Formula, Space group, Case, Method, Result
tetragonal Ba3Ru2O7, "I4/mmm, tetragonal", -, r²SCAN, DOS within ~0.4 eV of EF 0.288 states/eV per atom; spin polarization near EF -73.32 %; maximum local spin moment 1.251 μB
SnAs, -, "(10-10) film, ~10 Å thick, outermost As replaced by Sb", GGA-PBEsol, DOS within ~0.2 eV of EF 0.448 states/eV per atom